Computed values

- Mg6Al3BS12 (Pm): PBE mixing enthalpy with respect to Pnnm Mg3B2S6 and Pnnm Mg3Al2S6 3.183 meV atom⁻¹